Computed values

When AlIn<sub>3</sub>P<sub>3</sub>As [Cm] ((010) in-plane biaxial strain of +1.2%) is calculated with CHGNet 0.3.0+D3(BJ) (machine-learned potential), the strain energy is 0.800 meV/atom and the average of the two in-plane principal stresses (tension taken as positive) is 0.436 GPa.
We ran DFT-PBEsol on BiCdBaBr [P4/nmm] and found that its average DOS within approximately ±0.2 eV of the Fermi level is 0.138 states/eV per atom.
We ran SCAN+rVV10 on Sn<sub>2</sub>AgAuPd [P3m1] and found that its average DOS within approximately ±0.2 eV of the Fermi level is 0.293 states/eV per atom.
We ran SOGGA on Cd<sub>2</sub>TeSO<sub>8</sub> [P-4m2] (external pressure of 1 GPa) (remark: doubtful: the cell may not be fully relaxed) and found that its directionally averaged hole effective mass (harmonic mean) is 9.239 m_0.
We ran DFT-PBEsol on TiLi<sub>2</sub>F<sub>6</sub> [P4<sub>2</sub>/mnm] and found that its static k value is 8.8.
When AlCr<sub>2</sub>Ta<sub>2</sub>C<sub>3</sub> [P6<sub>3</sub>/mmc] is calculated with MACE-MPA-0 (machine-learned potential), the formation energy per atom is -0.41 eV per atom.
We ran LAK on RhCuAl3 [I4mm] and found that its average DOS within approximately ±0.2 eV of the Fermi level is 0.389 states/eV per atom.
When Sr3NbFe2S9 [P-3m1] is calculated with OFR2, the mean atomic volume is 20.5 A^3/atom.
When Sc4Si3GeO14 [R-3m] is calculated with GW (G₀W₀@PBE), the energy at which optical absorption first reaches 10 per micrometre is 6.971 eV, the spectral reflectance at 589 nm is 9.910 %, the real refractive index (589 nm) is 1.919, the imaginary part of the refractive index at 589 nm is 0.000, the real refractive index (193 nm) is 2.346 and the imaginary part of the refractive index at 193 nm is 0.045.
We ran DFT (r2SCAN) on ordered Cs<sub>0.5</sub>K<sub>0.5</sub>O [C2/c] and found that its lattice parameter along the a axis is 7.232 Å, its cell parameter along the b axis is 7.392 Å, its unit-cell parameter c is 6.953 Å, its crystallographic density D<sub>x</sub> is 3.700 g/cm³, its mean NN distance is 2.126 Å and its conventional unit-cell parameter β is 99.79 °.
We ran N12 on C<sub>14</sub>H<sub>14</sub>N<sub>4</sub>Se<sub>6</sub> [P-1] and found that its theoretical energy band gap is 0.00 eV.
We ran WC on InRuF<sub>6</sub> [R-3m] (remark: not the ground state; doubtful: it includes the strain energy of another functional's geometry) and found that its formation energy per atom is -1.82 eV per atom.